Relaxed structures from a DFT study of In on Ga's site next to a vacancy of Ga in GaN (P63mc)

They can include metastable forms, forms that only their symmetry keeps from distorting, and reference structures, such as a clean host or a free molecule. Many lattices were held, and may come from another functional. Learned potentials proposed many of the starting structures, and made any amorphous part.

A supercell with the defect (76 Ga, 1 In and 78 N atoms, charge -3), relaxed in r2SCAN:
155
Lattice="11.1438 -2.7574 5.1846 -1.592 -8.2721 10.3692 6.3679 -5.5148 -10.3692" pbc="T T T"
N 7.958 -6.604 -8.484
Ga 6.396 -7.304 -7.791
N 6.353 -7.353 -5.826
N 9.549 -7.361 -5.825
N 12.712 -7.357 -5.826
N 4.739 -4.609 -5.782
Ga 6.37 -9.176 -5.202
Ga 4.779 -6.435 -5.173
Ga 7.954 -6.399 -5.221
Ga 11.121 -6.427 -5.192
N 6.374 -9.192 -3.253
N 9.558 -9.199 -3.239
N 12.726 -9.198 -3.227
N 15.898 -9.192 -3.233
N 7.951 -6.472 -3.216
N 4.771 -6.44 -3.217
N 11.121 -6.436 -3.231
N 3.17 -3.68 -3.227
N 6.332 -3.658 -3.224
Ga 7.952 -4.596 -2.691
Ga 4.787 -10.096 -2.599
Ga 7.959 -10.107 -2.599
Ga 11.138 -10.115 -2.587
Ga 14.33 -10.108 -2.589
Ga 6.368 -7.359 -2.588
Ga 9.535 -7.359 -2.591
Ga 12.709 -7.354 -2.592
Ga 15.915 -7.348 -2.552
Ga 4.774 -4.59 -2.594
N 6.528 -12.954 -0.71
N 7.96 -10.1 -0.663
N 4.789 -9.989 -0.681
N 7.964 -4.591 -0.681
N 3.223 -1.867 -0.664
N 11.142 -10.114 -0.632
N 14.32 -10.112 -0.633
N 9.554 -7.357 -0.634
N 12.723 -7.358 -0.635
N 3.171 -7.33 -0.635
N 6.374 -7.332 -0.633
N 4.778 -4.602 -0.636
N 11.15 -4.602 -0.644
Ga 8.014 -11.959 0.04
Ga 11.152 -11.956 0.022
Ga 14.331 -11.949 0
Ga 3.192 -9.17 0.016
Ga 6.387 -9.169 0.009
Ga 9.54 -9.198 0.02
Ga 12.731 -9.193 0.01
Ga 4.777 -6.432 0.004
Ga 7.965 -6.415 -0.017
Ga 11.138 -6.438 0.003
Ga 14.318 -6.437 0.007
Ga 3.194 -3.674 0.017
Ga 6.379 -3.681 -0.021
Ga 9.547 -3.684 -0.029
Ga 1.63 -0.953 0.04
In 4.851 -11.994 0.127
N 9.562 -14.709 1.949
N 8.116 -11.862 1.886
N 14.336 -11.946 1.947
N 7.963 -6.424 1.945
N 6.379 -3.676 1.942
N 9.552 -3.685 1.923
N 11.188 -11.956 1.967
N 6.368 -9.181 1.957
N 9.561 -9.153 1.965
N 12.732 -9.188 1.962
N 3.171 -9.144 1.962
N 1.581 -6.411 1.954
N 4.786 -6.436 1.958
N 11.148 -6.422 1.952
N 3.212 -3.699 1.961
N 4.652 -11.879 2.142
Ga 9.511 -12.853 2.583
Ga 12.751 -12.87 2.604
Ga 7.946 -10.16 2.582
Ga 4.775 -10.111 2.633
Ga 11.126 -10.118 2.589
Ga 14.324 -10.109 2.599
Ga 6.377 -7.361 2.59
Ga 3.175 -7.329 2.59
Ga 9.556 -7.339 2.596
Ga 12.729 -7.348 2.603
Ga 1.586 -4.559 2.574
Ga 4.786 -4.597 2.589
Ga 7.963 -4.593 2.587
Ga 11.147 -4.584 2.584
Ga 3.149 -1.799 2.58
Ga 6.359 -1.833 2.587
N 14.227 -15.692 4.498
N 9.566 -12.867 4.549
N 1.596 -10.113 4.539
N 7.964 -10.098 4.549
N 11.144 -10.109 4.549
N 6.369 -7.357 4.547
N 3.181 -7.34 4.543
N 1.591 -4.586 4.532
N 4.778 -4.601 4.545
N 7.941 -4.616 4.542
N 11.134 -4.587 4.519
N 12.752 -12.872 4.558
N 4.771 -10.075 4.586
N 9.555 -7.345 4.551
N 12.73 -7.339 4.554
N 6.371 -12.867 4.773
Ga 4.799 -11.963 5.119
Ga 7.933 -11.963 5.149
Ga 12.717 -14.721 5.195
Ga 11.145 -11.956 5.183
Ga 3.183 -9.184 5.187
Ga 6.374 -9.201 5.194
Ga 9.545 -9.192 5.181
Ga 12.726 -9.177 5.187
Ga 1.593 -6.419 5.169
Ga 4.78 -6.436 5.18
Ga 7.955 -6.443 5.188
Ga 11.142 -6.407 5.201
Ga 3.185 -3.667 5.173
Ga 6.362 -3.677 5.186
Ga 9.536 -3.698 5.186
N 12.684 -14.716 7.144
N 11.151 -11.947 7.14
N 3.178 -9.182 7.133
N 9.547 -9.192 7.139
N 1.607 -6.424 7.11
N 4.782 -6.434 7.131
N 7.951 -6.437 7.142
N 11.11 -6.445 7.145
N 7.987 -11.931 7.157
N 6.37 -9.189 7.152
Ga 9.55 -12.866 7.768
Ga 12.754 -12.876 7.763
Ga 1.597 -10.113 7.775
Ga 4.768 -10.114 7.774
Ga 7.963 -10.115 7.78
Ga 11.143 -10.107 7.767
Ga 0.033 -7.366 7.759
Ga 3.189 -7.35 7.773
Ga 6.365 -7.355 7.782
Ga 9.547 -7.356 7.777
N 4.787 -10.109 9.731
N 7.966 -10.103 9.739
N 11.144 -10.108 9.725
N 3.235 -7.366 9.704
N 6.38 -7.351 9.73
N 9.552 -7.358 9.733
Ga 11.148 -11.956 10.351
Ga 3.188 -9.191 10.372
Ga 6.368 -9.188 10.368
Ga 9.555 -9.191 10.38
N 11.15 -11.958 12.294
N 6.369 -9.189 12.315
N 9.56 -9.196 12.335
Ga 7.949 -10.123 12.948
